Computed values

Ru1 Ti7 in I4/mmm; PET-OMat-S (machine-learned potential) (remark: without LO-TO splitting); highest Γ-point phonon frequency 249 cm^-1
Si2 Tc3 Te6 in P-31c; PET-OMat-S (machine-learned potential) (remark: without LO-TO splitting); highest Γ-point phonon frequency 390 cm^-1
Al3 As1 P2 in Immm; GFN1-xTB (tight binding) (remark: without LO-TO splitting); highest Γ-point phonon frequency 281 cm^-1
Cd3 Fe2 Y4 in P2/m; MACE-MPA-0 (machine-learned potential) (remark: without LO-TO splitting); highest Γ-point phonon frequency 258 cm^-1
Hf1 O8 Sb2 Sr1 in P-3m1; DFT-PBEsol (remark: without LO-TO splitting); highest Γ-point phonon frequency 926 cm^-1
Au1 O2 Sr1 in R-3m; hybrid DFT (HSE06) (remark: without LO-TO splitting); highest Γ-point phonon frequency 687 cm^-1
Ga2 In1 Se4 in P-42m; PET-OMat-S (machine-learned potential) (remark: without LO-TO splitting); highest Γ-point phonon frequency 241 cm^-1
Co3 Cu4 Ta3 in P3m1; EAM (force field) (remark: without LO-TO splitting); highest Γ-point phonon frequency 286 cm^-1
Si1 Ti1 V1 in P4/nmm; SevenNet-0 (machine-learned potential) (remark: without LO-TO splitting); highest Γ-point phonon frequency 391 cm^-1
Ge7 Hf1 N8 O4 in Imm2; DFT-PBEsol (remark: without LO-TO splitting); highest Γ-point phonon frequency 996 cm^-1
MgPb2ZnTe4 in R3m; MACE-MPA-0 (machine-learned potential) (remark: without LO-TO splitting); highest Γ-point phonon frequency 241 cm^-1
Co7 Ta2 in C2/m; MACE-MPA-0 (machine-learned potential) (remark: without LO-TO splitting); highest Γ-point phonon frequency 360 cm^-1